stannite Cu2CdSiTe4 (I-42m) was studied in optB86b-vdW, where its computed band gap equals 0.3 eV. Within HSE06, monazite-type lanthanum arsenate is found to have a computed least direct gap of 6.51 eV. Within r2SCAN, ScPd5Sb (P4/mmm) is found to have a shear modulus of 55 GPa and a Young's modulus of 147 GPa. Within r2SCAN+rVV10, rhombohedral GaGeSe (R-3m) is found to have a bulk modulus of 39 GPa.